Calculated properties

formula  symmetry  system  experiment  functional  result
Zr₄CoCu  I422  -  -  PBEsol  density of electronic states g(E) within roughly 0.2 eV on either side of the Fermi level 1.120 states/eV per atom
AuCu₂Sn₃  Cm  -  -  MACE-MPA-0 (machine-learned potential)  V/N 21 Å³ per atom
B1 table salt  -  -  band gap 8.97 eV  GW (G0W0@PBE)  calculated direct band gap 7.840 eV
MgZnGe₂O₆  R3  -  -  MACE-MPA-0+D3(BJ) (machine-learned potential)  V/N 10 Å³ per atom
Pb4GeSeTe4  R3m  -1.6% biaxial strain in the (0001) plane  -  MACE-MPA-0 (machine-learned potential)  V/N 32 Å³ per atom
tellurium  Pm3̄m  biaxially strained by -1.2% in the (001) plane  -  PET-OMAD-S (machine-learned potential)  E_strain 2.395 meV/atom; half-trace of the in-plane stress tensor (compression negative) -1.066 GPa
HfZrO4  Pc  +2.25% biaxial strain in the (010) plane  -  HSE06@PBE  calculated band gap 5.7 eV
Y₂C₂N₄O  C2/c  biaxially strained by +1% in the (001) plane  -  PBE  V/N 12 Å³ per atom